{"compound": "tetragonal Ta8Nb8InSe6S", "space_group": "#99", "method": "optB88-vdW", "E_form [eV per atom]": -0.46}
{"compound": "monoclinic Sr3Ir2O7", "space_group": "#13", "method": "r2SCAN", "E_form [eV per atom]": -2.02}
{"compound": "triclinic Mn3H13P7O17", "space_group": "#1", "method": "r2SCAN+U+rVV10", "E_form [eV per atom]": -1.53}
{"compound": "monoclinic CsNb5W4Si18N36", "space_group": "#8", "method": "r2SCAN", "E_form [eV per atom]": -1.15}
{"compound": "tetragonal RhZnAl2", "space_group": "#139", "method": "r2SCAN", "E_form [eV per atom]": -0.55}
{"compound": "TlZr2S4", "space_group": "P21/m", "method": "r2SCAN", "E_form [eV per atom]": -1.58}
{"compound": "MgTe", "space_group": "F-43m", "method": "HSE06+D3", "E_form [eV per atom]": -0.97, "experimental value": "MgTe (wurtzite (B4), P63mc): formation enthalpy -208 kJ/mol (298 K)"}
{"compound": "Ag2HfTeO6", "space_group": "P-31c", "method": "r2SCAN", "E_form [eV per atom]": -1.58}
{"compound": "rhombohedral NbW2Se2S3Cl", "space_group": "#160", "method": "r2SCAN+rVV10", "E_form [eV per atom]": -0.99}
{"compound": "cubic Ni2BeSi", "space_group": "#225", "method": "r2SCAN", "E_form [eV per atom]": -0.52}
{"compound": "LaAl3O6", "space_group": "C2/c", "method": "r2SCAN+rVV10", "E_form [eV per atom]": -3.41}
{"compound": "orthorhombic lithium orthoniobate", "space_group": "#31", "method": "r2SCAN", "E_form [eV per atom]": -2.61}